r2SCAN+rVV10 run on rhombohedral sodium mercury tin iodide Na2HgSnI6 (R3) finished: principal component of the electric field gradient at the mercury site = 50.7 ×10²¹ V/m², quadrupole asymmetry parameter for mercury = 0.00, Hg quadrupolar coupling magnitude = 474 MHz, max. NQR freq. (Hg) = 237 MHz
r²SCAN run on monoclinic Ba8PdPt2Au intermetallic (P2/m) finished: principal component of the electric field gradient at the platinum site = -6.09 ×10²¹ V/m², quadrupole asymmetry parameter for platinum = 0.81